r2SCAN run on Sr4CaO5 [I4/m] finished: incompressibility = 97 GPa
r2SCAN run on SrMnO2 [Pmmn] finished: incompressibility = 107 GPa
r2SCAN+U run on Cr2Nb3O10 [P42/mnm] finished: incompressibility = 234 GPa
r2SCAN run on Co14Ni [P42/mnm] finished: incompressibility = 215 GPa